Simulation summary

Task: estimate the PBE0-D3(BJ)//ωB97X-D3(BJ) result for gaseous Co(acac)(CO)⁺ (quartet, cation of: (acetylacetonato)(carbonyl)cobalt).
Answer: electronic energy of the doublet relative to the quartet 0.39 eV

Q: What does HSE06 on r2SCAN geometries give for Se on As's site at the Ga core of the 30° Shockley partial in GaAs in No. 216 (Burgers vector 1/6⟨112⟩, line along ⟨110⟩, glide plane (111), core structure: glide set, with its core atoms paired along the line, one defect per 16.0 Å of line) (remark: the same calculation in r2SCAN missed its lab check in Si; includes the potential of a charged line, which depends on the cell)?
A: The defect–dislocation binding energy for q = +1, positive for attraction is 0.37 eV.

Q: What does DFT-PBEsol give for sulfur diffusing through bulk ruthenium (remark: the same calculation in r2SCAN missed its lab check)?
A: The vacancy-mediated migration barrier of substitutional S on Ru sites, as an S–vacancy pair is 1.60 eV and the migration barrier of the S interstitial or interstitialcy is 0.99 eV.

Task: estimate the DFT-r2SCAN result for an O atom (bonded to 3 Ga; 3.61 Å from the defect) at an O vacancy holding one H (charge +1; as H on metal; the missing O was bonded to 3 Ga; nearest metals Ga at 1.8 Å, Ga at 2.1 Å, Ga at 2.4 Å, Ga at 3.2 Å and Ga at 3.5 Å) in amorphous Ga₂O₃ (remark: such values missed their lab check; a learned potential made the glass).
Answer: ¹⁷O quadrupole coupling C_Q (eQV_zz/h) 6.33 MHz and EFG tensor asymmetry 0.37

Task: estimate the r2SCAN+rVV10 on rescaled rev-vdW-DF2 geometries result for substitutional Zr at the Ir site 0.8 Å below the Si-terminated IrSi(011) surface (lattice parameters b < a < c) (remark: the same calculation in rev-vdW-DF2 missed its lab check on pure metals; reference state: a whole plane shifted sideways, so it may depend on the slab's size).
Answer: energy of the impurity at this site relative to the same kind of site 3.5 Å deep (negative means more stable here) -0.11 eV

Task: estimate the DFT-PBEsol result for NaCl-type AlN with 12.5% Ga and 12.5% Lu substitution on the cation sublattice (fully relaxed, single Al₃₆Ga₆Lu₆N₄₈ SQS) (remark: not checked against measurements).
Answer: a lattice parameter 4.179 angstrom

Q: What does r2SCAN with semicore states give for an O atom (bonded to 2 Ga and 1 Zn at 1.81 to 2.05 Å) in amorphous 2:1:3 indium-gallium-zinc oxide (pristine, quenched model 5) (remark: such values missed their lab check; a learned potential made the glass)?
A: The ¹⁷O quadrupole coupling C_Q (eQV_zz/h) is 4.53 MHz.

Q: What does harmonic transition-state theory on optB88-vdW//rev-vdW-DF2 give for HCHO(ads) → HCO(ads) + H(ads) on Al-terminated NiAl(100) (remark: the same calculation in rev-vdW-DF2 missed its lab check on barriers)?
A: The log10 of the forward rate constant in s⁻¹ at 200 °C is 6.1, the log10 of the forward rate constant in s⁻¹ at 300 °C is 7.4, the log10 of the forward rate constant in s⁻¹ at 400 °C is 8.3, the log10 of the reverse reaction rate per site in s⁻¹ at unit coverages and 300 °C is 3.1 and the log10 of the probability of reaction per surface impingement from the gas at 300 °C is 0.0.

Q: What does PBE0-D3(BJ)//ωB97X-D3(BJ) give for the gas-phase abstraction AlH(CH3)2 + CF3 → Al(CH3)2 + CHF3 (remark: the same calculation in ωB97M-V missed its lab check on activation energies)?
A: The activation enthalpy at 298 K relative to the separated reactants on the doublet surface is -2.5 kJ/mol.

Q: What does DFT-HSE06 give for a sulfur interstitial in MgO (at the global minimum of its migration energy profile) (remark: a rival form or path lies close; not checked against measurements)?
A: The algebraically smallest eigenvalue of Pij, the elastic dipole tensor, in the +2 charge state with EF at the valence-band edge (positive if the crystal expands) is 19.4 eV, the intermediate principal double-force moment of the defect (elastic dipole, positive = expansive), charge +2, Fermi level at the top of the valence band is 34.9 eV and the highest elastic dipole principal value for the defect with charge +2, Fermi level at the top of the valence band (expansion positive) is 39.6 eV.

Q: What does r2SCAN with HSE06 band edges give for yttrium at the tungsten position in WO₃ in No. 14 (remark: less sure for a partly filled d or f shell; the host's gap is unsure; the carriers probably lie mostly on the host's atoms)?
A: The charge-state transition level (-/3-) referenced to the VBM is 1.47 eV and the charge-state transition level (-/3-) under the CBM is 1.64 eV.

Task: estimate the rev-vdW-DF2//r2SCAN+rVV10 result for a neutral S atom on Si's site in clean Si(111)-2×2 adatom surface (cell cross-section 1.54 nm² parallel to the surface) (remark: r2SCAN+rVV10 missed its lab check; includes a rearrangement of the surface).
Answer: E_seg (layer 6 → layer 1, site beneath an adatom), negative if favorable -1.50 eV, ΔE_seg from atomic layer 6 to a threefold site of atomic layer 1 (top layer = 1), negative if favourable -1.98 eV, total-energy difference E_2nd layer − E_6th layer -1.04 eV and 6th-to-3rd-layer segregation energy, negative when segregation is favoured -0.78 eV

Q: What does ωB97M-V//ωB97X-D3(BJ) give for the gas-phase reaction Rh(C5H4CH3)(C6H8) + CH₃CH₂OH → Rh(CH₃CH₂O)(C6H8) + C5H5CH3 (MeCpH: 1-methylcyclopentadiene, chd: 1,3-cyclohexadiene)?
A: The Eckart tunneling coefficient of the highest-lying transition state at 100 °C is 1, the Eckart tunneling coefficient of the highest-lying transition state at 200 °C is 1, the Eckart tunneling coefficient of the highest-lying transition state at 300 °C is 1 and the Eckart tunneling coefficient of the highest-lying transition state at 400 °C is 1.

Task: estimate the DFT (LDA) result for tetragonal P42/nmc HfO₂ with Y substituting 12.5% of the cation sites and charge-compensating vacancies on 3.12% of the O sites (in-plane cell vectors of the polar phase's (001) plane scaled by -2% biaxial strain, own orientation of lowest energy, one special quasi-random Hf₂₈Y₄O₆₂ cell) (remark: the same calculation in r2SCAN+rVV10 missed its lab check; the tetragonal cell is distorted, and is tetragonal only on average).
Answer: energy relative to the polar orthorhombic Pca2_1 film -27.9 meV per formula unit

Q: What does RPBE//rev-vdW-DF2 give for BH₃(a) → BH₂(a) + H(a) on the Ir(211) surface with a preadsorbed boron density of 3.7 atoms/nm² (1.09 nm² of surface per periodic cell) (remark: not checked against measurements; a bond is so stretched that an adsorbate may be little more than its pieces; an adsorbed state may be short-lived)?
A: The reaction energy for separately adsorbed reactants and products is 0.15 eV.

Task: estimate the r2SCAN+rVV10 result for one Ga atom on suspended single-layer 1H-MoSe₂ with a vacancy cluster of one Mo plus three nearest-neighbour Se atoms, cut from the top face (adsorption from the upper side, relaxed).
Answer: Bader partial charge of gallium 0.37 e, Ga magnetic moment (Hirshfeld) 0.06 μ_B, N↑ − N↓ 1 μ_B, minimum Ga–Se separation 2.91 angstrom and minimum Ga–Mo separation 3.00 angstrom